Calculated properties

r2SCAN meta-GGA run on hexagonal TbLu [P-6m2, #187], (20-23) facet finished: surface energy γ = 1.13 J/m^2
r2SCAN meta-GGA run on palmierite-type barium orthovanadate, (0001) facet finished: surface energy γ = 0.56 J/m^2
r2SCAN meta-GGA run on Fe3Co7 [P4/mmm], (105) surface finished: surface energy γ = 2.57 J/m^2
r2SCAN meta-GGA run on tetragonal Mg₇Pt₂Au₂ [I4/mmm, #139], (112) facet finished: surface energy γ = 0.98 J/m^2
r2SCAN meta-GGA run on monoclinic Sr₃Ni₂Ga₃ [C2/m, #12], (001) facet, spin-restricted finished: surface energy γ = 0.68 J/m^2
r2SCAN+D4 run on AgBi2 [P31m], (0001) surface finished: surface energy γ = 0.49 J/m^2
r2SCAN+rVV10 run on YSb15Br48 [Cm], (010) surface finished: surface energy γ = 0.21 J/m^2
r2SCAN meta-GGA run on monoclinic CaBiS₂I [C2/m, #12], (310) facet finished: surface energy γ = 0.27 J/m^2
r2SCAN meta-GGA run on cubic BaOsGa₃ [Pm-3m, #221], (210) facet finished: surface energy γ = 1.11 J/m^2
r2SCAN+rVV10 run on triclinic Bi₂₄RuSb₇S₄₈ [P1, #1], (1-11) facet (remark: may be polar) finished: surface energy γ = 0.45 J/m^2
r2SCAN meta-GGA run on L12 ZrPt₃ [Pm-3m, #221], (211) facet finished: surface energy γ = 2.24 J/m^2
r2SCAN meta-GGA run on monoclinic LiAsSe₂ [Cc, #9], (100) facet (remark: may be polar) finished: surface energy γ = 0.19 J/m^2
r2SCAN meta-GGA run on orthorhombic LiNiSbO₄ [Imma, #74], (211) facet finished: surface energy γ = 1.27 J/m^2
r2SCAN meta-GGA run on rhombohedral La₂Rh₂Zn₁₅ [R-3m, #166], (0001) facet finished: surface energy γ = 1.10 J/m^2
r2SCAN+rVV10 run on cubic Sc₆Rh₇Al₁₆ [Fm-3m, #225], (331) facet finished: surface energy γ = 1.94 J/m^2
r2SCAN meta-GGA run on triclinic Ba₃SrCa₂W₂O₁₂ [P1, #1], (1-10) facet finished: surface energy γ = 1.18 J/m^2
r2SCAN meta-GGA run on Li2Sr2HfSe5 [C2/m], (31-1) surface finished: surface energy γ = 0.39 J/m^2
r2SCAN meta-GGA run on cubic SnSi₂₃ [Pm-3n, #223], (110) facet (remark: perhaps lowered by a distortion) finished: surface energy γ = 1.03 J/m^2
r2SCAN+rVV10 run on BaY2O4 [Pnma], (410) surface finished: surface energy γ = 1.41 J/m^2
r2SCAN meta-GGA run on orthorhombic ZrCoSi [Pnma, #62], (201) facet finished: surface energy γ = 2.21 J/m^2
r2SCAN+rVV10 run on triclinic Cd₃Bi₄Sb₂ [P-1, #2], (010) facet finished: surface energy γ = 0.46 J/m^2
r2SCAN+rVV10 run on monoclinic Rb₂TaNiS₄ [C2/c, #15], (100) facet finished: surface energy γ = 0.24 J/m^2
r2SCAN meta-GGA run on tetragonal Zr₄CuP [P4/mcc, #124], (310) facet finished: surface energy γ = 1.96 J/m^2
r2SCAN+rVV10 run on tetragonal ScVSi [P4/nmm, #129], (001) facet finished: surface energy γ = 1.30 J/m^2
r2SCAN+rVV10 run on La4Pd3Bi8 [P-4m2], (102) surface finished: surface energy γ = 0.87 J/m^2
r2SCAN+rVV10 run on monoclinic CuSi₂P₃ [Cc, #9], (010) facet finished: surface energy γ = 1.09 J/m^2
r2SCAN meta-GGA run on hexagonal SmMgIn [P-62m, #189], (10-10) facet finished: surface energy γ = 1.21 J/m^2
r2SCAN meta-GGA run on La5Ge3 [P63/mcm], (0001) surface finished: surface energy γ = 0.78 J/m^2
RPBE run on rhombohedral In₃Te₂ [R-3m, #166], (01-15) facet finished: surface energy γ = 0.09 J/m^2
GGA-PBEsol run on hexagonal SrPd₂Pt₃ [P6/mmm, #191], (20-21) facet finished: surface energy γ = 1.64 J/m^2
r2SCAN meta-GGA run on monoclinic Ti₄BN₃ [C2/m, #12], (101) facet finished: surface energy γ = 1.48 J/m^2
r2SCAN+rVV10 run on defect chalcopyrite mercury indium selenide, (100) facet finished: surface energy γ = 0.53 J/m^2